Relaxed structures from a DFT study of O on As's site next to Zn on Ga's site in GaAs (F-43m)

They can include metastable forms, forms that only their symmetry keeps from distorting, and reference structures, such as a clean host or a free molecule. Many lattices were held, and may come from another functional. Learned potentials proposed many of the starting structures, and made any amorphous part.

A supercell with the defect (107 As, 107 Ga, 1 O and 1 Zn atoms), relaxed in r2SCAN:
216
Lattice="0 0 -17.0037 17.0042 0 0 0 -17.0043 0" pbc="T T T"
Ga 11.341 -17.001 -17
Ga 2.826 -14.177 -16.993
Ga 17.001 -11.341 -17
Ga 14.177 -2.825 -16.993
Zn 16.773 -16.773 -16.773
As 1.408 -4.152 -15.69
As 4.152 -1.408 -15.69
As 1.434 -15.569 -15.569
As 7.081 -15.59 -15.59
As 12.754 -15.584 -15.583
As 4.255 -12.755 -15.593
As 9.912 -12.752 -15.589
As 15.584 -12.754 -15.583
As 1.417 -9.919 -15.589
As 7.082 -9.916 -15.591
As 12.752 -9.912 -15.589
As 4.243 -7.076 -15.597
As 9.916 -7.082 -15.591
As 15.59 -7.081 -15.59
As 12.755 -4.255 -15.593
As 7.077 -4.243 -15.597
As 9.919 -1.417 -15.589
As 15.569 -1.434 -15.569
Ga 2.824 -16.993 -14.176
Ga 0.011 -14.16 -14.16
Ga 5.666 -14.172 -14.172
Ga 11.332 -14.171 -14.17
Ga 2.833 -11.341 -14.175
Ga 8.497 -11.334 -14.17
Ga 14.171 -11.332 -14.17
Ga 0.004 -8.496 -14.173
Ga 5.662 -8.497 -14.175
Ga 11.334 -8.497 -14.17
Ga 8.497 -5.662 -14.175
Ga 14.172 -5.666 -14.171
Ga 2.828 -5.604 -14.236
Ga 5.604 -2.828 -14.237
Ga 11.341 -2.833 -14.175
Ga 16.993 -2.824 -14.176
Ga 8.496 -0.004 -14.173
Ga 14.161 -0.011 -14.16
As 4.255 -15.594 -12.755
As 9.912 -15.589 -12.752
As 15.584 -15.583 -12.754
As 7.081 -12.753 -12.753
As 12.751 -12.751 -12.751
As 4.248 -9.919 -12.759
As 9.918 -9.918 -12.754
As 15.589 -9.912 -12.752
As 7.083 -7.083 -12.758
As 12.753 -7.081 -12.753
As 1.422 -7.048 -12.79
As 15.594 -4.255 -12.755
As 4.24 -4.24 -12.769
As 9.919 -4.248 -12.759
As 1.413 -1.413 -12.758
As 7.048 -1.422 -12.791
As 1.416 -12.741 -12.741
As 12.741 -1.416 -12.741
Ga 2.831 -8.489 -11.357
Ga 5.663 -5.663 -11.35
Ga 8.489 -2.831 -11.357
Ga 17.001 -17.001 -11.34
Ga 2.833 -14.177 -11.341
Ga 8.497 -14.171 -11.333
Ga 14.171 -14.17 -11.332
Ga 0 -11.325 -11.324
Ga 5.663 -11.337 -11.336
Ga 11.335 -11.335 -11.334
Ga 8.501 -8.501 -11.338
Ga 14.172 -8.497 -11.333
Ga 0.002 -5.668 -11.339
Ga 11.337 -5.663 -11.336
Ga 2.827 -2.827 -11.342
Ga 14.177 -2.833 -11.34
Ga 5.668 -0.002 -11.339
Ga 11.325 0 -11.324
As 1.417 -15.589 -9.919
As 7.082 -15.592 -9.916
As 12.751 -15.589 -9.912
As 4.248 -12.759 -9.919
As 9.918 -12.754 -9.918
As 15.589 -12.751 -9.912
As 1.422 -9.91 -9.911
As 7.085 -9.922 -9.921
As 12.754 -9.918 -9.918
As 4.251 -7.086 -9.929
As 9.922 -7.085 -9.921
As 15.592 -7.081 -9.915
As 1.418 -4.251 -9.922
As 7.086 -4.251 -9.929
As 12.759 -4.248 -9.919
As 4.251 -1.418 -9.922
As 9.91 -1.422 -9.911
As 15.589 -1.416 -9.919
Ga 0.004 -14.173 -8.496
Ga 5.662 -14.176 -8.496
Ga 11.334 -14.171 -8.496
Ga 2.831 -11.358 -8.488
Ga 8.501 -11.339 -8.5
Ga 14.171 -11.334 -8.496
Ga 0.003 -8.492 -8.492
Ga 5.668 -8.508 -8.507
Ga 11.339 -8.501 -8.5
Ga 2.835 -5.673 -8.511
Ga 8.508 -5.667 -8.507
Ga 14.176 -5.662 -8.496
Ga 0.007 -2.83 -8.502
Ga 5.673 -2.835 -8.511
Ga 11.358 -2.831 -8.488
Ga 2.83 -0.007 -8.502
Ga 8.492 -0.003 -8.492
Ga 14.173 -0.004 -8.496
As 4.243 -15.597 -7.077
As 9.915 -15.592 -7.082
As 15.59 -15.59 -7.081
As 7.083 -12.758 -7.083
As 12.753 -12.753 -7.081
As 4.251 -9.929 -7.086
As 9.922 -9.922 -7.085
As 15.592 -9.915 -7.082
As 1.422 -7.073 -7.073
As 7.092 -7.092 -7.092
As 12.758 -7.083 -7.083
As 4.266 -4.266 -7.105
As 9.929 -4.251 -7.086
As 15.597 -4.243 -7.077
As 1.42 -1.42 -7.08
As 7.073 -1.422 -7.073
As 1.423 -12.79 -7.049
As 12.79 -1.423 -7.049
Ga 8.496 -14.176 -5.661
Ga 14.172 -14.172 -5.666
Ga 5.664 -11.351 -5.663
Ga 0.002 -11.34 -5.668
Ga 11.337 -11.337 -5.662
Ga 2.835 -8.512 -5.672
Ga 8.508 -8.508 -5.667
Ga 14.176 -8.497 -5.661
Ga 5.678 -5.678 -5.677
Ga 11.351 -5.664 -5.663
Ga 2.857 -2.857 -5.694
Ga 8.512 -2.835 -5.672
Ga 0 0 -5.657
Ga 11.34 -0.002 -5.668
Ga 2.829 -14.237 -5.604
Ga 0.002 -5.649 -5.649
Ga 14.237 -2.829 -5.604
Ga 5.649 -0.002 -5.649
As 12.755 -15.593 -4.255
As 15.593 -12.755 -4.255
As 1.418 -9.922 -4.251
As 7.086 -9.929 -4.251
As 4.266 -7.104 -4.266
As 9.929 -7.086 -4.251
As 7.104 -4.266 -4.266
As 9.922 -1.418 -4.251
As 1.409 -15.689 -4.152
As 7.076 -15.597 -4.243
As 4.241 -12.769 -4.241
As 9.919 -12.759 -4.248
As 12.759 -9.919 -4.248
As 15.597 -7.076 -4.243
As 1.457 -4.238 -4.238
As 12.769 -4.241 -4.241
As 4.238 -1.457 -4.238
As 15.689 -1.409 -4.152
Ga 2.856 -5.694 -2.856
Ga 5.694 -2.856 -2.855
Ga 14.177 -16.993 -2.825
Ga 5.604 -14.238 -2.828
Ga 11.341 -14.176 -2.832
Ga 16.993 -14.177 -2.825
Ga 8.489 -11.357 -2.83
Ga 2.827 -11.342 -2.827
Ga 14.176 -11.341 -2.832
Ga 0.007 -8.503 -2.83
Ga 5.673 -8.512 -2.834
Ga 11.357 -8.489 -2.83
Ga 8.512 -5.673 -2.834
Ga 14.237 -5.604 -2.828
Ga 11.343 -2.827 -2.827
Ga 8.503 -0.007 -2.831
Ga 0.277 -2.713 -2.713
Ga 2.712 -0.277 -2.713
O 1.713 -1.713 -1.711
As 4.238 -4.238 -1.457
As 4.151 -15.691 -1.409
As 9.919 -15.589 -1.417
As 15.568 -15.568 -1.435
As 1.414 -12.758 -1.414
As 7.049 -12.791 -1.423
As 12.741 -12.741 -1.416
As 4.251 -9.922 -1.418
As 9.911 -9.911 -1.422
As 15.589 -9.919 -1.417
As 1.42 -7.08 -1.42
As 7.073 -7.073 -1.422
As 12.791 -7.049 -1.423
As 9.922 -4.251 -1.418
As 15.691 -4.151 -1.409
As 7.081 -1.42 -1.42
As 12.758 -1.414 -1.414
Ga 2.714 -2.714 -0.275
Ga 8.497 -14.174 -0.003
Ga 14.161 -14.16 -0.01
Ga 5.669 -11.341 -0.002
Ga 11.325 -11.325 0.001
Ga 2.831 -8.503 -0.007
Ga 8.493 -8.493 -0.003
Ga 14.174 -8.497 -0.003
Ga 0 -5.659 0
Ga 5.65 -5.65 -0.002
Ga 11.341 -5.669 -0.002
Ga 8.504 -2.831 -0.007
Ga 5.659 0 -0.001
